Computed values

| compound | space group | theory | remark | result |
|---|---|---|---|---|
| Ba2MnSe3 | Pnma | r2SCAN+rVV10 | - | vib. free energy (50 K) 21 meV/atom; vib. free energy (100 K) 15 meV/atom; vib. free energy (200 K) -11 meV/atom; vib. free energy (298 K) -49 meV/atom; vib. free energy (600 K) -210 meV/atom; vib. free energy (1000 K) -482 meV/atom |
| LiInSe2 | Pna2_1 | r2SCAN and r2SCAN+rVV10 | signs depend on the cell's orientation | electro-optic coefficient r33 -2.96 pm/V; electro-optic coefficient r23 1.64 pm/V; electro-optic coefficient r51 1.44 pm/V; electro-optic coefficient r13 1.17 pm/V; electro-optic coefficient r42 1.15 pm/V |